DFT results

Ru-vacancy-assisted migration of Ru-site Ta in hexagonal close-packed ruthenium metal (path: the lowest for long-range travel) was studied in r²SCAN, where its activation energy for migration equals 2.42 eV.

Within PBE0-D3(BJ)/SMD//B3LYP-D4, the aqueous cleavage of the Ti-N bond of Ti(NH2)3-NHTi(NH2)3 (a cluster model of a nitrogen-rich nitride of Ti) by HF2⁻ (with 3 extra explicit water molecules and 1 M etchant, route where the new group first attaches to the metal) (remark: this method missed its lab check; the metal has fewer neighbors than in many solids, so may react far more easily than its film; the metal may hold too few waters; ωB97M-V's barriers on metals are below measured ones; forms with a further bridge, which can be much lower, were left out) is found to have an activation free energy at 25 °C (largest rise from the reactants or any earlier minimum, on or off the pathway) of 43.7 kJ/mol and a log10 of the pseudo-first-order Eyring rate constant per bond in s⁻¹ at 25 °C and 1 mol/L etchant of 5.1.

Within r²SCAN + Landauer transport, the Rh2Si-terminated MnP-type RhSi(101) / 2.6 O atoms per nm² / Rh2Si-terminated MnP-type RhSi(101) junction (stack given from the bottom upwards, close-packed rows parallel, two leads in alignment) (remark: this method missed its lab check on sharp joins of pure metals; an idealized interface; may not be converged; sensitive to the cell, as the crystal has few channels; a lower structure may exist) is found to have a resistance-area product of 12.2 fΩ m², a ⟨R⟩, average electron reflection probability of 68.8 % and an area-normalized Landauer conductance of 0.05662 ×10¹⁵ S/m².

Within r²SCAN, polar orthorhombic (Pca21) ZrO2 with Ti on 6.25% of the cation sites (stress-free, one quasi-random Zr30Ti2O64 cell, single domain, axis 1 the long one and 3 along the polarization as counted from fluorite) (remark: not checked against measurements) is found to have a piezoelectric constant e33 of -1.96 C/m², a piezoelectric constant e31 of -3.15 C/m², a piezoelectric constant e32 of -2.52 C/m², a piezoelectric constant e15 of -0.53 C/m² and a piezoelectric constant e24 of 0.66 C/m².

A Ga atom (neighbours O at 1.78, 1.82, 1.89 and 2.00 Å; nearest metal Ga at 2.75 Å; 2.42 Å from the defect) at an O vacancy (charge +1; the missing O was bonded to 2 Ga and 1 Zn; nearest metals Ga at 1.5 Å, Zn at 2.3 Å, Ga at 2.4 Å, Ga at 3.0 Å and Ga at 3.1 Å) in amorphous gallium zinc oxide with an atomic Ga:Zn ratio of 2:1 was studied in LAK on r²SCAN geometries (remark: not checked against measurements; a learned potential made the glass; the isotropic part lacks core polarization; this form is never the stable one in HSE06), where its A_iso(⁶⁹Ga) equals 1.9 MHz, its smallest-magnitude principal value of the ⁶⁹Ga hyperfine tensor equals -9.4 MHz, its ⁶⁹Ga hyperfine coupling A_yy (intermediate-magnitude principal value) equals -9.6 MHz and its largest-magnitude principal value of the ⁶⁹Ga hyperfine tensor equals 24.8 MHz.

A Zn atom (bonded to 4 O; 3.59 Å from the defect) at an O vacancy holding two H (charge +2; as one H on metal and a hydroxyl; the missing O was bonded to 1 Ga and 3 Zn; nearest metals Ga at 1.9 Å, Zn at 1.9 Å, Zn at 2.1 Å, Zn at 2.8 Å and Zn at 3.3 Å) in amorphous gallium zinc oxide with an atomic Ga:Zn ratio of 1:2 was studied in r²SCAN (remark: not checked against measurements; a learned potential made the glass; without the cell's charged background, about 0.2 eV higher per unit of positive charge; with the core hole its sign may differ), where its initial-state Zn 1s core-level shift (CLS) from the mean Zn binding energy in the defect-free film equals 0.18 eV and its change in the atom's initial-state Zn 1s binding energy on introducing the defect equals 0.32 eV.

An O atom (bonded to 2 In and 2 Zn at 1.92 to 2.17 Å) in InGaZnO4 (amorphous) (no defects, quench #4) was studied in r²SCAN with semicore states (remark: such values missed their lab check; a learned potential made the glass), where its ¹⁷O quadrupolar coupling constant C_Q equals 0.84 MHz.

Within HSE06, a vacancy of N next to interstitial H in h-BN (P63/mmc) (at the measured lattice, charge +1, spin 1/2, about Cs symmetry, nucleus: B with 3 N at 1.44 to 1.49 Å, 2.43 Å from the atom with the most spin, mean of 2 alike) (remark: this charge is never the stable one; in a test radical the isotropic part was over 25% off the all-electron value) is found to have a smallest-magnitude principal value of the ¹¹B hyperfine tensor of 5.55 MHz, an intermediate-magnitude principal value of the ¹¹B hyperfine tensor of 5.91 MHz, a boron-11 HFC principal value (largest in magnitude) of 8.41 MHz and a core spin-polarisation contribution to the ¹¹B Fermi contact term of -0.62 MHz.

Within r²SCAN+rVV10, the reaction O-H* + Hf(MeCp)2Me2 → O-Hf(MeCp)2Me* + CH4 (Hf(MeCp)2Me2 = dimethylbis(methylcyclopentadienyl)hafnium) at a full inhibitor layer of acetic acid (bound by AcOH + OH* → C2H3O2* + H2O; 6.7 per nm²), less one molecule per cell, on amorphous HfO2 film surface with an areal OH density of 6.7/nm² (supercell area of 1.19 nm²) (remark: a surface atom is drawn up, over an unknown barrier; an unconfirmed saddle; one patch of a glass that a learned potential made) is found to have an interatomic distance between the reacting hydrogen and carbon atoms at the transition state of 1.43 Å, an interatomic distance between the reacting hafnium and oxygen atoms at the transition state of 2.28 Å, an interatomic distance between the reacting oxygen and hydrogen atoms at the transition state of 1.17 Å and an interatomic distance between the reacting hafnium and carbon atoms at the transition state of 2.56 Å.

Within r²SCAN on r²SCAN+rVV10 geometries, an O atom (bonded to C, and to Mo of the surface) of intact adsorbed RuCpEt(CO)2 on bare Mo(110) (coverage 0.89 per nm²) is found to have a ground-state q_Bader(O) of -1.19 e, an atoms-in-molecules (AIM) charge on O with the core vacancy present and its charge counted of -0.78 e and a gain in QTAIM electron population of the adsorbate due to the core hole (exaggerates the charge transfer) of 0.86.

Within PBE0-D3(BJ) on r²SCAN+rVV10 geometries, the reaction Si-O + HF → Si-F + H-O of one molecule with one Si-O bond in borophosphosilicate glass with three B and two P to 14 Si (modelled as Si28B6P4O75) (at one 1.61 Å bond picked for a low product, with the attacked Si bonded to 4 O, and the leaving O to 1 B and 1 Si at an angle of 130° to the bond) (remark: the same calculation in r2SCAN+rVV10 missed its lab check on reaction energies; the glass is a bond-switching model) is found to have a reaction energy relative to the gas-phase molecule and the pristine glass (negative = exothermic) of -0.60 eV.

Within r²SCAN+rVV10, tetragonal (P42/nmc) ZrO2 doped with Mo on 12.5% of the cation sites and charge-compensating vacancies on 6.25% of the cation sites (zero pressure, one Zr26Mo4O64 SQS) (remark: the tetragonal cell is distorted, and is tetragonal only on average) is found to have an average Z*_Born(Mo) of 6.14 e, an average Z*_Born(Zr) of 5.50 e and an average Z*_Born(O) of -2.62 e.

An O atom (bonded to 2 In and 2 Zn at 1.98 to 2.14 Å) in amorphous indium gallium zinc oxide with an atomic ratio of In:Ga:Zn = 10:1:1 (no defects, quench #4) was studied in HSE06 on r²SCAN geometries (remark: such values missed their lab check; a learned potential made the glass), where its ¹⁷O quadrupolar coupling constant C_Q equals -1.82 MHz.

Within B3LYP-D4/C-PCM with 12 explicit outer waters, the [TaF3(OH)2(H2O)] species in an aqueous medium (octahedral, S = 0) is found to have a d_avg(Ta–F) of 1.963 Å, an average tantalum–hydroxide bond distance of 1.906 Å, a d_avg(Ta–OH₂) of 2.120 Å, a count of donated hydrogen bonds to outer-sphere water of 4 and a total number of HBs accepted from the outer solvating waters of 3.

AgPbY (#189) (after r2SCAN structural relaxation) was studied in r²SCAN + spin-orbit coupling + Boltzmann transport with a constant relaxation time (remark: the same calculation in r2SCAN missed its lab check on Hall coefficients for a constant mean free path; so anisotropic that a polycrystal's value can lie far from the mean), where its ordinary Hall effect (OHE) coefficient in a weak a-axis magnetic field at 295 K (negative for electrons) equals -20.9 ×10⁻¹⁰ m³/C, its ordinary weak-field Hall coefficient at 295 K with the field along the c axis (negative for electron-like carriers) equals 108 ×10⁻¹⁰ m³/C and its directionally averaged low-field Hall coefficient R_0 at T = 295 K equals 22.2 ×10⁻¹⁰ m³/C.

Within HSE06 ΔSCF on r²SCAN+rVV10 geometries, a C atom (in C6H18N3Zr; bonded to 3 H and N; one of 6 alike) of the adsorbed product of the step N-H* + Zr(NMe2)4 → N-Zr(NMe2)3* + HNMe2 on β-Si3N4(0001) with 6.0 NH2 and 6.0 NH per nm² (coverage 0.67 per nm²) (remark: not checked against measurements; the product may have lower forms) is found to have a C 1s core-electron binding energy shift (ΔCEBE) from C attached to 3 H and one N in gaseous Zr(N(CH3)2)4 of -1.83 eV.

the gas-phase dissociation SeCl(OEt)⁻ → SeCl⁻ + OEt was studied in ωB97M-V//ωB97X-D3(BJ) (remark: not checked against measurements; a structure keeps a stray imaginary mode), where its D(0 K) equals 1.54 eV.

Within ωB97M-V//ωB97X-D3(BJ), gaseous PH(SH) (name: hydrido(sulfanyl)phosphorus) (remark: not checked against measurements) is found to have an adiabatic electron affinity of 1.33 eV.

CH2N(a) → HCN(a) + H(a) on RhAl(110)-Al/Rh was studied in harmonic transition-state theory on rev-vdW-DF2 (remark: this method missed its lab check on barriers), where its log10(k_f/s⁻¹) at 200 °C equals 3.0, its log10(k_f/s⁻¹) at 300 °C equals 4.8, its log10(k_f/s⁻¹) at 400 °C equals 6.1 and its log10(k_rev/s⁻¹) at 300 °C, per site at unit coverages equals 5.0.

Within DD-RSH-CAM, Ca at the Al position in Al7InN8 (#8) (ordered alloy, Wyckoff position 2a, coordinated by 4 N at an average distance of 1.91 Å) is found to have a closest calcium–nitrogen distance, charge state 0 of 2.22 Å, a Ca off-site displacement, q = 0 of 0.08 Å, a closest calcium–nitrogen distance, charge state -1 of 2.21 Å and a Ca off-site displacement, q = -1 of 0.04 Å.

An O atom (neighbours Ga at 1.82 Å (which has 3 O), Ga at 1.88 Å (5 O), Zn at 2.22 Å (5 O); 3.01 Å from the defect) at an O vacancy (charge +1; the missing O was bonded to 1 In and 2 Ga; nearest metals Ga at 1.8 Å, Ga at 1.9 Å, In at 2.7 Å, Zn at 3.4 Å and In at 3.5 Å) in amorphous indium gallium zinc oxide with an atomic ratio of In:Ga:Zn = 1:3:2 was studied in r²SCAN (remark: a learned potential made the glass; this form is never the stable one in HSE06), where its integrated s spin density within the atom's PAW sphere equals 0.007 electrons and its spin-up minus spin-down p occupancy of the atom's PAW sphere equals 0.061 electrons.

Within r²SCAN, Si at the As position complexed with a H interstitial defect in zincblende gallium(III) arsenide (#216) (charge 0, nearly C3v symmetry, local vibrational mode: the 6th highest of 6, shared by the defect's H and Si) is found to have an ω_harm of 305 cm^-1 and a harmonic LVM frequency ω with ³⁰Si instead of ²⁸Si as the defect Si atom of 304 cm^-1.

An In atom (neighbours O at 2.15, 2.15, 2.23, 2.24 and 2.32 Å; nearest metal Ga at 2.98 Å; 2.12 Å from the defect) with the most spin in its sphere at an O vacancy (charge +1; the missing O was bonded to 2 In and 2 Zn; nearest metals Zn at 1.7 Å, In at 2.1 Å, In at 2.2 Å, Zn at 2.9 Å and Zn at 3.4 Å) in amorphous indium gallium zinc oxide with an atomic ratio of In:Ga:Zn = 5:1:3 was studied in LAK on r²SCAN geometries (remark: a learned potential made the glass; the structure isn't a minimum in HSE06; it may ionize in a larger cell; this form is never the stable one in HSE06), where its integrated s spin density within the atom's PAW sphere equals 0.049 electrons, its spin-up minus spin-down p occupancy of the atom's PAW sphere equals 0.040 electrons and its local d spin magnetization in the PAW sphere equals 0.009 electrons.

Ti-doped Pbcn Hf0.5Zr0.5O2 (6.25 cat.% Ti) (in-plane lattice fixed to the polar phase's (001) plane at -1% biaxial strain, most stable orientation of this phase, one Hf15Zr15Ti2O64 special quasirandom structure) was studied in HSE06 on r²SCAN+rVV10 geometries (remark: not checked against measurements), where its highest occupied state relative to that of the polar Pca2_1 film (anion alignment) equals -0.40 eV and its conduction band minimum relative to that of the polar Pca21 film (aligned at the anions) equals 0.13 eV.